Calculated properties

intermetallic ScPt$_4$Al$_3$ in R-3m, (11-20) facet, t$_{film}$ = 4.3 Å by hybrid DFT (HSE06) (remark: doubtful) → density of states within about 0.2 eV of the Fermi energy 0.418 states/eV per atom